B2 adsorbed on Al-terminated Al3Ta(110) by RPBE//rev-vdW-DF2 (remark: the same calculation in rev-vdW-DF2 missed its lab check) → formation energy ΔE_f with respect to gaseous BH3 and H2 -0.18 eV
Cl_i in a-In-Ga-Zn-O (In:Ga:Zn = 1:3:2), at a site where it rests at charge -1 as a chloride ion, with Cl bonded to Zn at 2.37 Å, Ga at 2.60 Å, In at 2.89 Å, Fermi level at the conduction band minimum, against ½Cl2 by HSE06 (relaxed in HSE06) (remark: a learned potential made the glass; not checked against measurements; one site in one model) → E^f (q = -1) -1.41 eV